## Fe2SeS, sheet
PET-OMat-S (machine-learned potential) results
remark: doubtful: the cell and its end members may not have kept one structure
mixing enthalpy ΔH_mix with respect to FeS and FeSe in the same 2D structure: -1.501 meV per atom